Computed values

With rVV10, we obtain for C12H10Br2CdN2O4 in P-1 an average volume per atom of 11.6 Å³ per atom.